{"compound": "dimerized Si(100) (2×1) with one Si-H bond on every dimer atom vs. a-SiO2 with [OH] = 4.1 nm⁻²", "system": "initial uptake of bis(tert-butylimido)bis(dimethylamido)molybdenum with no inhibitor, partial pressure of the precursor: 10 Pa", "method": "transition-state theory on HSE06-D3(BJ)//r2SCAN+rVV10 (no better than guessing on published processes)", "remark": "r2SCAN+rVV10 missed its lab check on sticking probabilities; first steps on ideal surfaces, not a film's selectivity; one patch of a glass that a learned potential made; the limits are for a further step that takes 1 s or no time; the slab has a lower form; this approach missed its lab check on selectivity; uptake on H-terminated Si may be too high; uptake on SiO2 may be too high", "lower limit of log10 of the uptake rate on H-terminated Si over that on SiO2 (150 °C)": -4.1, "lower limit of log10 of the uptake rate on H-terminated Si over that on SiO2 (250 °C)": -4.5, "lower limit of log10 of the uptake rate on H-terminated Si over that on SiO2 (350 °C)": -4.7, "upper limit of log10 of the uptake rate on H-terminated Si over that on SiO2 (150 °C)": -1.1, "upper limit of log10 of the uptake rate on H-terminated Si over that on SiO2 (250 °C)": -2.1, "upper limit of log10 of the uptake rate on H-terminated Si over that on SiO2 (350 °C)": -2.7}